Computed values

amorphous In-Ga-Zn oxide (In:Ga:Zn = 1:1:4), Zn atom (bonded to 4 O; 3.99 Å from the defect) at an O vacancy (charge 0; the missing O was bonded to 3 Zn; nearest metals Zn at 1.6 Å, Zn at 1.7 Å, Zn at 2.1 Å, Zn at 3.0 Å and Zn at 3.0 Å) | HSE06 on r2SCAN geometries (remark: such values missed their lab check; a learned potential made the glass) | quadrupole coupling C_Q of ⁶⁷Zn: -19.9 MHz
amorphous In-Ga-Zn oxide (In:Ga:Zn = 2:3:1), Zn atom (bonded to 5 O; 3.92 Å from the defect) at an O vacancy (charge 0; the missing O was bonded to 1 In and 2 Ga; nearest metals Ga at 1.5 Å, In at 1.9 Å, Ga at 2.4 Å, Ga at 3.3 Å and Ga at 3.7 Å) | LAK on r2SCAN geometries (remark: such values missed their lab check; a learned potential made the glass) | quadrupole coupling C_Q of ⁶⁷Zn: 14.3 MHz